Computed values

Within DFT (PBE), TiGeSi2N4O2 (P1) (+2% uniaxial strain along [010], other dimensions held) (remark: doubtful) is found to have a me* of 1.52 mₑ.
yttrium scandium aluminum nitride (YSc2AlN4) (I4/mmm) was studied in LAK, where its me* equals 0.31 mₑ.
Within DFT (PBEsol), ordered Mg0.5Cd0.5SnP2 (I-4) (+3% biaxial strain in the (001) plane) is found to have a me* of 0.08 mₑ.
Within DFT-LDA, Al3PAs2 (P3m1) is found to have a me* of 0.34 mₑ.
PbGeO2 (Cm) (at 8 GPa) was studied in GLLB-SC, where its me* equals 0.35 mₑ.
ordered NaTa0.5Nb0.5O3 (P4/mmm) (-1.5% biaxial strain in the (001) plane) was studied in DFT (PBE) (remark: doubtful), where its me* equals 0.38 mₑ.
Within mBJ, Pb2P2S7 (C2) (-0.5% uniaxial strain along [001]) (remark: doubtful) is found to have a me* of 0.77 mₑ.
barium aluminum zirconium oxide (BaAl2ZrO6) (P4/mmm) was studied in DFT (PBEsol), where its me* equals 0.59 mₑ.
Within DFT (PBEsol), lithium copper indium telluride (LiCuIn2Te4) (I-4) (+3% biaxial strain in the (001) plane) is found to have a me* of 0.08 mₑ.
ZnSiN2 (P3m1) was studied in DFT (PBE), where its me* equals 0.22 mₑ.
Within DFT-LDA, SnSi4C5 (I-4m2) (-0.75% biaxial strain in the (100) plane) is found to have a me* of 0.29 mₑ.
yttrium indium nitride (Y5InN6) (C2/m) was studied in DFT (PBEsol), where its me* equals 0.25 mₑ.